{"formula": "LaIn2", "sg": "Imma", "case": "no spin", "xc": "DFT (r2SCAN)", "E_form [eV atom⁻¹]": -0.7}